an individual titanium atom adsorbed on Si(111) whose outermost atoms are each terminated by one fluorine atom was studied in HSE06+D3(BJ)//r2SCAN+rVV10 (remark: the same calculation in r2SCAN+rVV10 missed its lab check on metal adatoms; the adatom is metastable, as it's lower once it enters or rearranges the surface; the program warned about an electronic state; an idealized termination), where its adsorption energy relative to the free atom (negative = bound) equals -2.746 eV. Within rev-vdW-DF2, an adsorbed Os monomer on clean α-Al$_2$O$_3$(0001) (remark: the same calculation in r2SCAN+rVV10 missed its lab check on metal adatoms) is found to have an adsorption energy relative to the free atom (negative = bound) of -1.946 eV. Within RPBE, an isolated Co adatom on Ta(110) with 25% Ag in the top layer (remark: the same calculation in r2SCAN+rVV10 missed its lab check on metal adatoms; functionals disagree on its spin; the added element's arrangement is assumed) is found to have an adsorption energy relative to the free atom (negative = bound) of -4.098 eV. a lone W adatom on an octahedrally coordinated (1T) HfSe$_2$ monolayer was studied in DFT-PBEsol (remark: the same calculation in r2SCAN+rVV10 missed its lab check on metal adatoms), where its adsorption energy relative to the free atom (negative = bound) equals -5.360 eV.